crystal & method & length of the breaking B-Br bond in the transition state [angstrom] & absolute value of the transition-state imaginary frequency, frozen slab [cm^-1] & net charge on the adsorbate at the saddle point (Bader partitioning) [e] & ZPE correction to E_a,fwd [eV] \\
\hline
elementary step BHBr2* + * → BHBr* + Br* on Mo(321) & rev-vdW-DF2 & 2.35 & 95 & -0.94 & -0.01 \\